Calculated properties

When trigonal Sn6In2CuAu3 (P-3m1) is calculated with DFT (PBEsol), the energy of formation is -0.09 eV/atom.
When monoclinic Mo4Zr4SiGe3 (Pm) is calculated with r2SCAN+SOC (remark: doubtful: it includes the strain energy of another functional's geometry), the energy of formation is -0.68 eV/atom.